First-principles data

- Ag₂AlGaS₄ (space group C2/m): PBEsol volume 19.6 Å³ per atom
- In₄GeSb₂S (space group Fmm2): r²SCAN volume 31.5 Å³ per atom
- Zr₂IrPtSi₂ (space group Pmn2₁): PBEsol volume 15.9 Å³ per atom
- BeAg₂SiSe₄ (space group I4̄): LAK volume 23.5 Å³ per atom
- Ga₂GeSe (space group I4̄2d): r²SCAN volume 23.8 Å³ per atom
- AgZn2AlSe4 (space group I-42m): HSE06 volume 24.0 Å³ per atom
- V₄Fe₅Al (space group P4/mmm): r²SCAN (remark: doubtful) volume 12.0 Å³ per atom
- SnPbSi₄Ge₆ (space group C2): PET-OMat-S (machine-learned potential) volume 24.6 Å³ per atom